Formula, Symmetry, Case, Method, Remark, Energy of formation [eV]
As3Ca2Mg5N2, #139, "neutral C at an interstitial site, 24-atom supercell, referenced to the pure elements", SG4, doubtful: it includes the strain energy of another functional's geometry, 2.6
ordered Mg0.625Zn0.375O, #156, "neutral vacancy on the Mg sublattice (site 2 of 5), 48-atom supercell, referenced to the pure elements", SevenNet-l3i5 (machine-learned potential), -, 7.2
Hf6RhSn2, #189, "neutral Sn-on-Hf antisite defect (13-fold site), 27-atom supercell, referenced to the pure elements", GGA-PBEsol, -, 1.0
Ca2Ga3Ir4Zn, #115, "neutral Ga-on-Ir antisite defect (site 3 of 3), 30-atom supercell, referenced to the pure elements", MS-B86bl, doubtful: it includes the strain energy of another functional's geometry, 0.3
C3Si5, #121, "neutral C-on-Si antisite defect (4-fold site), 32-atom supercell, C-rich conditions", GGA-PBEsol, -, -1.3
C3Hf4N2Ta, #8, "neutral vacancy on the Hf sublattice (site 2 of 4), 30-atom supercell, referenced to the pure elements", r²SCAN, -, 5.2
Ga7PdY2, #115, "neutral Ga-on-Y antisite defect, 30-atom supercell, referenced to the pure elements", HSE06, doubtful: it includes the strain energy of another functional's geometry, 2.8
Cd8S7Se, R3m, "neutral H interstitial, 48-atom cell, from the pure elements", GGA-PBEsol, -, 1.6
Ca2GaGe4Ni3, #115, "neutral Ni-on-Ge antisite defect (site 2 of 3), 30-atom supercell, referenced to the pure elements", LDA, doubtful: it includes the strain energy of another functional's geometry, 0.8
Se3TaTeW, #44, "neutral Se-on-Te antisite defect, 24-atom supercell, referenced to the pure elements", r2SCAN+rVV10, -, -0.7
Cr2N5W3, #187, "neutral vacancy on the W sublattice (site 1 of 2), 40-atom supercell, referenced to the pure elements", r²SCAN, -, -1.3
BiNiY, #119, "neutral vacancy on the Y sublattice, in-plane strain: +2% biaxial, plane: (001), cell size: 24 atoms, μ_i = μ_i(pure element)", GGA-PBEsol, -, 4.0
AlGa5P3Sb3, #25, "neutral P-on-Ga antisite defect (site 1 of 5), 24-atom supercell, referenced to the pure elements", r²SCAN, -, 2.2
Sr2TiOsO6, Fm-3m, "neutral O vacancy, 40-atom cell, from the pure elements", SevenNet-l3i5 (machine-learned potential), -, 4.1
Hg6SeTe5, #3, "neutral vacancy on the Te sublattice (site 1 of 3), 24-atom supercell, referenced to the pure elements", r²SCAN, -, 1.1
SSe6Zn7, #44, "neutral vacancy on the Zn sublattice (site 3 of 4), 28-atom supercell, referenced to the pure elements", r²SCAN, -, 3.7
AlInMgO4, #8, "neutral O interstitial, 28-atom supercell, referenced to the pure elements", HSE06, doubtful: it includes the strain energy of another functional's geometry, 1.7
Te9V2, #15, "neutral F at an interstitial site, 44-atom supercell, referenced to the pure elements", r2SCAN+D3(BJ), "doubtful: the cells may be in different spin or electronic states, so their differences needn't come from the stated change", -3.2
Cd3HgZn3S7, R3m, "neutral F interstitial, 42-atom cell, from the pure elements", LDA, doubtful: it includes the strain energy of another functional's geometry, -2.0
NbCo4Ni, F-43m, "neutral Nb-on-Co antisite, 24-atom cell, from the pure elements", MACE-MPA-0 (machine-learned potential), -, 0.9
Li4Ca3Si2N6, C2/m, "neutral Ca vacancy (12-fold site), 30-atom cell, from the pure elements", r2SCAN+D3(BJ), doubtful: it includes the strain energy of another functional's geometry, 5.3
AlFe2Mn, #216, "neutral vacancy on the Al sublattice, 32-atom supercell, referenced to the pure elements", r²SCAN, doubtful: the cell may not be fully relaxed, 1.3
ordered KTa0.75Nb0.25O3, #229, "neutral vacancy on the K sublattice, 40-atom supercell, referenced to the pure elements", MACE-MPA-0 (machine-learned potential), -, 3.3
Cu7LaO12, #204, "neutral O interstitial, 40-atom supercell, referenced to the pure elements", r²SCAN, -, 2.6